At the GGA-PBEsol level, MgIn2As2 (P63/mmc) shows a lowest ω$_{opt}$(Γ) (< 0 if imaginary) of 28.09 1/cm.
At the MS0 level, a neutral B vacancy in HgB2C8N8 (P-3m1) (38-atom cell) shows a total magnetization of the cell of 1.003 Bohr magnetons and a largest atomic spin magnetic moment of 0.688 Bohr magnetons.
According to vdW-DF-cx, Ga$_2$InTi$_9$N$_3$ (P$\bar{3}$m1) has a theoretical energy band gap of 0.00 eV.
According to PET-OMAD-S (machine-learned potential), HfCa$_6$S$_8$ (Fm$\bar{3}$m) has a bulk modulus of 55 GPa.